DFT results

Task: estimate the r²SCAN molecular dynamics result for one impact of a neutral 50 eV Ar atom on Si(100)-(2×1):Br with one Br per dimer Si atom (75° off-normal incidence, trajectory 1.18 Å from Br sitting 2.1 Å above the top and 0.66 Å from Br sitting 2.1 Å above the top, 0 K substrate, depths referenced to the uppermost host atom, positive downward, negative above it) (remark: one trajectory, not a mean).
Answer: depth coordinate of the projectile at time 164.8 fs -6.10 Å

Q: What does r²SCAN molecular dynamics give for one impact of a neutral 25 eV Xe atom on bare W(110) slab (incident perpendicular to a 0 K slab, targeted 0.1 Å from the uppermost W atom, undeflected path passing 0.10 Å from a top W atom and 1.48 Å from one 2.1 Å below the top, depths positive below and negative above the uppermost host atom) (remark: one trajectory, not a mean)?
A: The depth coordinate of the projectile at time 1.3 fs is -4.67 Å, the depth coordinate of the projectile at time 11.6 fs is -4.05 Å, the depth coordinate of the projectile at time 22.3 fs is -3.40 Å, the depth coordinate of the projectile at time 33 fs is -2.75 Å, the depth coordinate of the projectile at time 44.1 fs is -2.10 Å and the depth coordinate of the projectile at time 54.9 fs is -1.67 Å.